Computed values

With HSE06, we obtain for CoSc$_{5}$(100) [C2/m] (15.2 Å film) (remark: doubtful: it includes the strain energy of another functional's geometry) a surface energy of 1.17 J/m².
Calculations on the (100) surface of Sc3CAs [Cmcm] (3.5 Å film) with HSE06 (remark: doubtful: it includes the strain energy of another functional's geometry) yield a surface energy of 1.37 J/m².
Calculations on the (001) surface of Cs2HgBr [Cmcm] (5.2 Å film) with PBEsol yield a surface energy of 0.17 J/m².
Calculations on Mo$_{3}$Ta$_{2}$Ti(110) [P4/mmm] (6.7 Å film) with PET-OMat-S (machine-learned potential) yield a surface energy of 2.39 J/m².
With optB88-vdW, we obtain for the (100) surface of VNbO4 [Cmm2] (9.9 Å film) (remark: doubtful: it includes the strain energy of another functional's geometry) a surface energy of 1.16 J/m².
Calculations on the (010) surface of BaYCuSe3 [P21/m] (4.1 Å film) with r2SCAN yield a surface energy of 0.55 J/m².
Calculations on NaO$_{2}$S(001) [P2/c] (14.4 Å film) with LDA (remark: doubtful: it includes the strain energy of another functional's geometry) yield a surface energy of 0.64 J/m².
Calculations on Ni$_{3}$Ru$_{4}$(001) [C2/m] (22.8 Å film) with r2SCAN yield a surface energy of 2.76 J/m².